DFT results

the gas-phase reaction Hf(OMe)3(OtBu) → Hf(OH)(OMe)3 + Me2C=CH2; ωB97M-V//PBE0-D3(BJ) (remark: not checked against measurements); ΔG_rxn at 298 K and 1 bar 10 kJ mol⁻¹